Simulation summary

trigonal LiSrCuF6 (No. 149), [1-100] axis strained uniaxially by +1.5%
functional: DFT-r2SCAN
maximum atom-resolved spin moment: 1.237 μB
ΔE vs. the undeformed cell: 0.498 meV atom⁻¹
uniaxial stress (tension positive): 0.814 GPa